Compound & Space group & System & Functional & Remark & Surface energy [J/m2] \\
\hline
CaSc4Zn5 & P4/mmm & (110) surface, 7.1 Å film & DFT (LDA) & doubtful: it includes the strain energy of another functional's geometry & 1.3 \\